Formula, Symmetry, Theory, Result
Ca2Au2Al6Si3, #107, DFT-r2SCAN, mean Bader charge (Ca) 1.40 e; mean Bader charge (Au) -3.35 e; mean Bader charge (Al) 1.70 e; mean Bader charge (Si) -2.11 e
NiPd4Cu, #123, DFT-r2SCAN, mean Bader charge (Ni) 0.35 e; mean Bader charge (Pd) -0.15 e; mean Bader charge (Cu) 0.26 e